- clean a-Al$_{2}$O$_{3}$, reaction Al* + SiCl4(g) → [1 Si in Al's place, with 1 Cl adsorbed]* + AlCl3(g) at a top Al atom (originally bonded to 3 O), 1.11 nm² supercell: ωB97M-V//r2SCAN+rVV10 (remark: not checked against measurements; one patch of a glass that a learned potential made) energy change of the conversion reaction -1.41 eV
- bare bixbyite-type In$_{2}$O$_{3}$(111), reaction In* + TaF5(g) → [1 Ta in In's place, with 2 F adsorbed]* + InF3(g) at a top In atom (originally bonded to 5 O), 1.78 nm² supercell: r2SCAN+rVV10 (remark: not checked against measurements) energy change of the conversion reaction 0.49 eV
- bare monoclinic HfO2(-111), reaction Hf* + SiCl4(g) → [1 Si in Hf's place]* + HfCl4(g) at a top Hf atom (originally bonded to 6 O), 1.31 nm² cell: r2SCAN+rVV10 (remark: not checked against measurements) energy change of the conversion reaction 1.17 eV
- clean w-ZnO(10$\bar{1}$0), reaction Zn* + SiBr4(g) → [1 Si in Zn's place, with 2 Br adsorbed]* + ZnBr2(g) at a top Zn atom (originally bonded to 3 O), 1.34 nm² supercell: RPBE//r2SCAN+rVV10 (remark: not checked against measurements) energy change of the conversion reaction -3.29 eV
- clean CaO(100), reaction Ca* + B(CH3)3(g) → [1 B in Ca's place, with 1 CH3 adsorbed]* + Ca(CH3)2(g) at a top Ca atom (originally bonded to 5 O), 1.37 nm² supercell: rev-vdW-DF2//r2SCAN+rVV10 (remark: not checked against measurements) energy change of the conversion reaction 4.43 eV
- clean CoO(100), reaction Co* + TiCl4(g) → [1 Ti in Co's place, with 2 Cl adsorbed]* + CoCl2(g) at a top Co atom (originally bonded to 5 O), 1.42 nm² supercell: rev-vdW-DF2//r2SCAN+rVV10 (remark: not checked against measurements; a structure isn't fully relaxed; its electronic state is in doubt) energy change of the conversion reaction -1.22 eV
- unmodified β-Ga$_{2}$O$_{3}$(010) surface, reaction Ga* + WF6(g) → [1 W in Ga's place, with 3 F adsorbed]* + GaF3(g) at a top Ga atom (originally bonded to 3 O), 1.37 nm² supercell: RPBE//r2SCAN+rVV10 (remark: not checked against measurements; the surface is metastable, as it has a lower form) energy change of the conversion reaction -2.63 eV
- clean m-ZrO$_{2}$($\bar{1}$11), reaction Zr* + SiCl4(g) → [1 Si in Zr's place]* + ZrCl4(g) at a top Zr atom (originally bonded to 6 O), 1.33 nm² supercell: RPBE//r2SCAN+rVV10 (remark: not checked against measurements) energy change of the conversion reaction 0.36 eV